First-principles data

Formula; Functional; Remark; 0 K thermochemical limit for the reaction [eV]
the gas-phase dissociative ionization e⁻ + CdMe → Cd⁺ + CH3 + 2 e⁻; B2GP-PLYP-D3(BJ)//ωB97X-D3(BJ); not checked against measurements; 9.20
gas-phase ion-pair formation e⁻ + GeMe3(CF3) → GeMe3⁺ + CF3⁻ + e⁻; ωB97M-V//ωB97X-D3(BJ); not checked against measurements; 8.01